DFT results

crystal  symmetry  functional  ε2^inter(3 eV)  ε2^inter(5 eV)
CeCoAl  C2/m  r2SCAN  18  9.7